Ti₆CSb₂ in P6̄2m, #189 by r²SCAN-L -> calculated VBM–CBM gap 0.0 eV
MgCN₂ (magnesium cyanamide) in C2/m, #12 by GLLB-SC -> calculated VBM–CBM gap 6.2 eV
Mg₂V₂O₇ (magnesium pyrovanadate) in C2/m, #12 by HSE06 -> calculated VBM–CBM gap 4.2 eV
ZnBeSeTe in R3m, #160, +3% uniaxial strain along [1-100] by HSE06 -> calculated VBM–CBM gap 2.2 eV